Calculated properties

zinc-blende GaAs [F-43m], N on As's site next to interstitial H, charge 0, spin 1/2, about C3v symmetry, nucleus: As with 4 Ga at 2.45 Å, 6.08 Å from the atom with the most spin, mean of 3 alike; HSE (remark: the isotropic part lacks core polarization; in a test radical the isotropic part was over 25% off the all-electron value); arsenic-75 hyperfine tensor eigenvalue with the smallest absolute value: 47.9 MHz; ⁷⁵As A-tensor principal value (second largest in magnitude): 49.0 MHz; largest-magnitude principal value of the ⁷⁵As hyperfine tensor: 66.7 MHz